{"formula": "electron-induced cleavage of a free Mo(CO)2(PH3) molecule into neutral Mo(CO)2, the PH3⁺ fragment ion and 2 outgoing electrons", "xc": "ωB97M-V//ωB97X-D3(BJ)", "remark": "not checked against measurements; a ground state's spin is unsure", "0 K thermochemical limit for the reaction [eV]": 11.61}
{"formula": "α-cristobalite SiO2(101) with 4.9 Si-CH3 per nm²", "case": "C atom (in CO; bonded to O, and to C and Si of the surface) of reacted CO (turned into C2H3O (with CH3 from the slab, on Si)), coverage 0.61 per nm²", "xc": "PBEsol ΔSCF on r2SCAN+rVV10 geometries", "remark": "not checked against measurements; other products may be lower; less sure, as electrons probably drifted into a level that the hole pulls down", "C 1s core-electron binding energy shift (ΔCEBE) relative to C bound to O in an isolated CO molecule [eV]": -4.55}
{"formula": "bare α-Al2O3(0001)", "case": "ordered monolayer of the carboxylic acid C9H18O2 (R-COOH → RCOO* + H*, R = octyl, H* on a surface anion), 5.11 molecules per nm², 1 per cell", "xc": "rev-vdW-DF2", "remark": "not checked against measurements", "grafting energy per molecule from the vapour onto the ungrafted surface (favourable when negative) [eV]": -2.74, "area-normalized reaction energy with respect to the uncoated substrate and the vapor (negative values favorable) [eV/nm²]": -14.0}
{"formula": "single copper adatom on copper (100) with antimony on a quarter of the top-layer lattice sites", "xc": "transition-state theory on RPBE with r2SCAN+rVV10's prefactor", "remark": "not checked against measurements; the adatom is metastable, as it's lower once it enters or rearranges the surface; the added element's arrangement is assumed; the prefactor is assumed, and may be tenfold off", "exchange frequency per pathway with a surface atom at 25 °C [s⁻¹]": 6e+09, "exchange frequency per pathway with a surface atom at 100 °C [s⁻¹]": 2.2e+10, "exchange frequency per pathway with a surface atom at 250 °C [s⁻¹]": 9.5e+10}
{"formula": "cation-deficient rocksalt Al0.67Sc0.33N with 6.25% Hf and 2.08% compensating vacancies on the cation sublattice", "case": "0 GPa, Al28Sc16Hf3N48 quasirandom supercell, single configuration", "xc": "r2SCAN+rVV10", "remark": "this method missed its lab check", "E − Ewz [meV per formula unit]": 51.9}
{"formula": "the gas-phase dissociation HfI(NMe2) → HfI + NMe2", "xc": "CCSD(T)//ωB97X-D3(BJ)", "remark": "not checked against measurements", "bond dissociation energy at 0 K [eV]": 4.25}
{"formula": "baddeleyite-type HfO2", "case": "N_O, 4e site, 3 Hf + 1 O neighbors, mean distance 2.19 Å", "xc": "G₀W₀@r2SCAN + r2SCAN relaxation energies", "remark": "a charge may not be stable; an unsure finite-size correction; the carriers may be the host's own; the host's gap may be too narrow; not converged with the cell's size; not checked against measurements", "trap level Et − Ev (+5/+4) [eV]": 0.23}
{"formula": "pair of neutral Nb and Ag atoms in vacuum", "case": "lowest potential curve found, separated-atom asymptote set to zero", "xc": "scalar-relativistic LDA", "remark": "not checked against measurements", "pair potential V(r) at r = 0.3 Å [eV]": 11278.4, "pair potential V(r) at r = 0.35 Å [eV]": 7744.7, "pair potential V(r) at r = 0.4 Å [eV]": 5364.2, "pair potential V(r) at r = 0.45 Å [eV]": 3791.1, "pair potential V(r) at r = 0.5 Å [eV]": 2771.7, "pair potential V(r) at r = 0.6 Å [eV]": 1585.5}
{"formula": "a-In–Ga–Zn–O with cation ratio In:Ga:Zn = 3:1:1", "case": "O atom (of a hydroxyl; neighbours In at 2.13 Å (which has 6 O), In at 2.35 Å (6 O), In at 2.63 Å (6 O); H at 0.991 Å; 0.99 Å from the defect) at an O vacancy holding two H (charge +2; as one H on metal and a hydroxyl; the missing O was bonded to 3 In; nearest metals In at 1.8 Å, In at 2.5 Å, In at 2.7 Å, Zn at 3.3 Å and In at 3.5 Å)", "xc": "r²SCAN", "remark": "such values missed their lab check; a learned potential made the glass; the sign means little, as η is near 1", "¹⁷O QCC (C_Q) [MHz]": 4.66, "asymmetry ηQ of the quadrupole coupling tensor": 1}
{"formula": "polar dissociation of an isolated FeCl2(CO)4 molecule to FeCl(CO)4⁺ and Cl⁻ by electron impact", "xc": "B2GP-PLYP-D3(BJ)//ωB97X-D3(BJ)", "remark": "not checked against measurements; a ground state's spin is unsure", "0 K thermochemical limit for the reaction [eV]": 7.12}
{"formula": "MoO2Br2(g) + 5 SiH2Cl2(g) → MoSi2(s) + SiBr2(g) + 2 SiO(g) + 10 HCl(g)", "xc": "optB88-vdW//rev-vdW-DF2", "remark": "this method missed its lab check, putting depositions too far uphill", "electronic energy change of the reaction, ΔE [eV]": 10.01, "Gibbs free energy of reaction at 200 °C and 1 bar partial pressure of each gas [eV]": 5.44, "Gibbs free energy of reaction at 300 °C and 1 bar partial pressure of each gas [eV]": 4.54, "Gibbs free energy of reaction at 400 °C and 1 bar partial pressure of each gas [eV]": 3.65}
{"formula": "InGaZnO4", "sg": "P2/m", "case": "Al on Ga's site next to interstitial F, Ga and Zn ordered in rows, charge 0, spin 1/2, about C1 symmetry, nucleus: Ga with 5 O at 1.87 to 2.14 Å, 3.44 Å from the atom with the most spin", "xc": "HSE06", "⁶⁹Ga quadrupole coupling constant [MHz]": 6.81, "asymmetry of the EFG tensor": 0.87, "Voronoi atomic spin population ρ [electrons]": -0.001, "l = 0 projected spin population in the atom's PAW sphere [electrons]": -0.002, "PAW-sphere p spin population of the atom [electrons]": -0.001, "Nd↑ − Nd↓ in the atom's PAW sphere [electrons]": 0.001}
{"formula": "amorphous Si3N4, surface groups: 4.3 NH2/nm² + 4.3 NH/nm²", "case": "reaction N-[C6H12BO2]* + MoCl5 → N-MoCl4* + [C6H12BO2]Cl at a full inhibitor layer of pinacolborane (bound by HBpin + H* → BC6H12O2* + H2; 1.7 per nm²), 1.16 nm² slab cell, gas phase at 10 Pa", "xc": "transition-state theory on rev-vdW-DF2//r2SCAN+rVV10", "remark": "not checked against measurements; its edge-sharing tetrahedra may be unusually reactive; one patch of a glass that a learned potential made; the slab has a lower form; with estimated vibrations", "log10 of the site-normalised net rate (s⁻¹) at 250 °C, parallel reactions not considered": -14.9, "log10 of the site-normalised net rate (s⁻¹) at 400 °C, parallel reactions not considered": -11.9, "log10 of the site-normalised net rate (s⁻¹) at 550 °C, parallel reactions not considered": -9.9}
{"formula": "gaseous ZnCl(iPr-amd)", "case": "name: chloro(N,N'-diisopropylacetamidinato)zinc", "xc": "PBE0-D3(BJ)//ωB97X-D3(BJ)", "remark": "not checked against measurements", "first vertical ionization energy [eV]": 7.65, "AIE [eV]": 7.43, "adiabatic electron affinity [eV]": 0.17, "vertical detachment energy of the anion [eV]": 1.41}
{"formula": "iridium interstitial in hydrogenated silicon nitride glass (SiN:H), 20 at.% hydrogen", "case": "q = +3, average of the lowest-energy sites of the cells", "xc": "r²SCAN", "remark": "the glass is a bond-switching model", "net Bader charge of Ir [e]": 0.23, "M_tot [Bohr magnetons]": 0}
{"formula": "the gas-phase reaction C6H5NH2 + SiH(OSiH3)3 → H2 + Si(OSiH3)3(NHC6H5)", "case": "second reactant: a molecular model of a hydride; surface modeled: silica", "xc": "r2SCAN-D4//ωB97X-D3(BJ)", "remark": "not checked against measurements", "enthalpy barrier at 298 K with respect to the free reactants on the singlet potential energy surface [kJ mol⁻¹]": 134.8}
{"formula": "reaction Ni(CO)4* → Ni(CO)3* + CO* on Al/Ni-terminated NiAl(110) precovered with 5.3 CH3 per nm²", "case": "supercell area of 0.94 nm²", "xc": "rev-vdW-DF2", "remark": "this method missed its lab check on clean surfaces' barriers; counts from the reactant's rearranged layer; the top may be too high, as its layer is in a higher form than the reactant's; it binds differently on the clean surface", "TS energy shift, covered minus clean surface, gas-referenced [eV]": 0.06}
{"formula": "(100)-(2×1) Si0.5Ge0.5 with one H on each dimer atom", "case": "etch step (*Ge)(*GeH)(*Si)SiH + HF(g) + H2O(g) → (*Ge)(*GeH)(*Si)SiF + H2(g) + H2O(g) (HF replacing H, with H2O as the proton's relay), four-coordinate silicon site, initial bond distances 1.49 Å to hydrogen, 2.36 Å to silicon, 2.40 and 2.45 Å to germanium, 1.22 nm² cell", "xc": "RPBE//r2SCAN+rVV10", "remark": "not checked against measurements; one random arrangement of the alloy", "E_coads of both molecules before reaction (negative if bound) [eV]": 0.05, "energy of the separated products relative to the separated reactants [eV]": -0.87, "reaction energy from the separated reactants to the adsorbed products, before desorption [eV]": -0.78, "desorption energy (E_des) of both product molecules [eV]": -0.09}
{"formula": "tetragonal (P42/nmc) HfO2 with Gd on 6.25% of the cation sites and Ta on 6.25% of the cation sites", "case": "stress-free, one quasi-random Hf28Gd2Ta2O64 cell", "xc": "HSE06", "remark": "the same calculation in r2SCAN+rVV10 missed its lab check; the tetragonal cell is distorted, and is tetragonal only on average; functionals disagree widely", "⟨ε^S⟩, static relative permittivity": 34.7, "smallest principal static relative permittivity, strain-clamped": 19.7, "intermediate principal static dielectric constant at constant strain": 39.2, "maximum principal value of the clamped static dielectric tensor (constant strain)": 45.4}
{"formula": "pristine (001) facet of C54-type TiSi2", "case": "surface Ti atom (bonded to H and 8 Si, and to C and Al of the adsorbate; 0.1 Å above the adsorbate-free surface's top heavy atom) beside reacted AlMe2Cl (inserted into a surface bond), adsorption density 0.64 nm⁻²", "xc": "r2SCAN on r2SCAN+rVV10 geometries", "remark": "the thin slab distorts; the surface is metastable, as it has a lower form; other products may be lower", "ground-state Bader charge of Ti [e]": 1.30, "Bader charge of Ti with the core hole (hole charge included) [e]": 0.90}
{"formula": "H-covered (000-1) face of 4H-SiC", "case": "reaction SiH2(g) + H* → SiH3* (insertion in a surface bond) at a surface C atom, 0.98 nm² supercell", "xc": "r2SCAN+rVV10", "remark": "not checked against measurements; a structure isn't fully relaxed", "ΔETS with reactants at infinite separation as reference [eV]": -0.06}
{"formula": "AlN", "sg": "No. 186", "case": "ordered alloy with Zn substituting for 1 of 8 Al atoms, hexagonal wurtzite, P3m1-symmetric Al7ZnN8 cell with no net charge, shear deformation in the (10-10)[-12-10] system, otherwise stress-free", "xc": "r²SCAN", "shear-induced dilatation at 21% shear strain [%]": -2.0, "shear-induced dilatation at 23.3% shear strain [%]": -2.7, "shear-induced dilatation at 24.5% shear strain [%]": -3.1, "shear-induced dilatation at 26.2% shear strain [%]": -3.7, "shear-induced dilatation at 28% shear strain [%]": -4.7}
{"formula": "a-In–Ga–Zn–O with cation ratio In:Ga:Zn = 2:1:1", "case": "O atom (bonded to 2 In and 1 Ga; 3.74 Å from the defect) at interstitial H (charge +1; as a hydroxyl; nearest metals Zn at 2.5 Å, In at 2.5 Å, In at 2.6 Å, Ga at 2.7 Å and In at 3.1 Å)", "xc": "r²SCAN", "remark": "such values missed their lab check; a learned potential made the glass", "¹⁷O QCC (C_Q) [MHz]": 5.57, "asymmetry ηQ of the quadrupole coupling tensor": 0.17}
{"formula": "pristine Mo(110)", "case": "ordered monolayer of the phosphonic acid C11H25O4P (R-PO(OH)2 → RPO3H* + ½ H2, R = 11-hydroxyundecyl), packing density 4.09 molecules/nm², 2 per supercell", "xc": "optB88-vdW on rev-vdW-DF2 geometries", "remark": "this kind of calculation missed its lab check; such changes were mostly too negative; noisy by about 0.05 eV", "Φ_coated − Φ_uncoated [eV]": -1.88}
{"formula": "pair of neutral Ca and Mn atoms in vacuum", "case": "μ < 0 if Mn is δ−, lowest-energy electronic solution found", "xc": "scalar-relativistic r2SCAN", "μ at 0.5 Å separation [D]": -2.69, "μ at 0.6 Å separation [D]": -2.40, "μ at 0.7 Å separation [D]": -2.44, "μ at 0.8 Å separation [D]": -0.72, "μ at 0.9 Å separation [D]": 1.06, "μ at 1 Å separation [D]": 1.40}
{"formula": "wurtzite OZn", "case": "(Al_Zn–V_Zn) defect complex, charge -1, atom: O with 1 Al at 1.73 Å and 2 Zn at 1.93 to 1.94 Å, 1.7 Å from the defect", "xc": "HSE06 ΔSCF on r2SCAN geometries", "remark": "such values missed their lab check", "O 1s core-level shift (CLS) referenced to the ideal bulk crystal [eV]": -0.61}
{"formula": "pristine (-111) facet of m-ZrO2", "case": "Si atom (bonded to 3 C and Cl) of intact adsorbed SiMe3Cl, adsorption density 0.75 nm⁻²", "xc": "r2SCAN ΔSCF on r2SCAN+rVV10 geometries", "remark": "not checked against measurements; at best metastable, as a reacted form is lower", "Si 2p3/2 binding energy shift relative to Si bonded to 3 C and one Cl in gas-phase SiMe3Cl [eV]": -0.14, "initial-state part of the Si 2p3/2 shift (relative to Si bonded to 3 C and Cl in gaseous SiMe3Cl) [eV]": 0.95, "final-state (screening) part of the Si 2p3/2 shift (relative to Si bonded to 3 C and Cl in gaseous SiMe3Cl) [eV]": -1.09}
{"formula": "mono-H-terminated Si(111), one H per top-layer Si", "case": "etch step (*Si)3SiH + H2O(g) → (*Si)2SiH(OH) + *SiH (H2O breaking the Si-Si back bond), 1.15 nm² supercell", "xc": "ωB97M-V//r2SCAN+rVV10 with a CCSD(T) cluster correction", "remark": "r2SCAN+rVV10 missed its lab check on barriers", "activation barrier relative to the adsorbed state [eV]": 2.05, "saddle-point energy relative to the separated reactants [eV]": 1.94, "reverse barrier [eV]": 1.77, "effective barrier, defined as the largest rise from any state to a later state [eV]": 2.05}
{"formula": "1,3-cyclohexadiene overlayer on ruthenium(10-11)", "case": "1.59 nm² cell, chd: 1,3-cyclohexadiene", "xc": "rev-vdW-DF2", "remark": "lies above a mixture of thinner and denser layers in rev-vdW-DF2", "work function of the adsorbate-covered surface at 3.2 per nm² [eV]": 3.52, "mean atoms-in-molecules (Bader) net charge per adsorbate at 3.2 per square nanometre [e]": -0.51}
{"formula": "α-AlF3(01-12) plus one AlF3 unit", "case": "reaction Al* + 3 F* + H(Me2amd)(g) → AlF2(Me2amd)(g) + HF(g) (Me2amd = N,N'-dimethylacetamidinate) at the added Al atom (originally bonded to 5 F), 1.92 nm² supercell", "xc": "rev-vdW-DF2//r2SCAN+rVV10", "remark": "r2SCAN+rVV10 missed its lab check on which materials etch", "ΔE_rxn per atom removed (overall reaction) [eV]": 2.49}
{"formula": "single Rh adatom on the Al/Rh-terminated surface of the CsCl-type RhAl(110) slab", "case": "ideal, unreconstructed surface", "xc": "RPBE", "remark": "the same calculation in r2SCAN missed its lab check on pure metals' adatoms; uses lower magnetic states in which it wasn't relaxed", "migration energy barrier in the [001] direction [eV]": 0.84, "Ea of diffusion ∥ [001], formation energy included, stoichiometric crystal at 300 °C [eV]": 2.56, "Em (⊥ [001]) [eV]": 0.84, "activation energy for diffusion perpendicular to [001] (formation + migration), stoichiometric crystal at 300 °C [eV]": 2.56}
{"formula": "macedonite (O3PbTi)", "case": "Ru_Ti", "xc": "HSE06", "E_ZPL (hole capture, initial charge -1) [eV]": 1.96, "lattice reorganization energy λ (h⁺ capture, initial q = -1) [eV]": 0.89, "average phonon energy for hole capture in charge state -1 [meV]": 70, "classical hole capture barrier (q = -1) [eV]": 0.32, "PL peak position for radiative hole capture by the -1 charge state [eV]": 1.07, "emission FWHM at 300 K for hole capture in charge state -1 [eV]": 0.63}